Calculated properties

Calculations on KBaAs in F4̄3m (at the lattice parameters of KBaSb) with PBEsol yield a conduction-band effective mass of 0.20 m_0.
Calculations on C4H6Se2 in P21/c with HSE06+D3 yield a calculated E_g of 2.2 eV.
With PET-OMat-S (machine-learned potential), we obtain for YPt₂Ge₂ in P4/nmm a Voigt–Reuss–Hill shear modulus of 20.99 GPa, a VRH-averaged elastic modulus E of 59.66 GPa, a stiffness matrix element C11 of 143.9 GPa, a stiffness matrix element C12 of 103.4 GPa, a stiffness matrix element C13 of 124.7 GPa and a stiffness matrix element C33 of 159.6 GPa.
With PBEsol+DMFT, we obtain for FeNi₂Co₂Pt₄ in Cm a largest local d moment surviving at long times in the paramagnet of 2.672 Bohr magnetons and a largest instantaneous d-shell magnetic moment of 2.875 Bohr magnetons.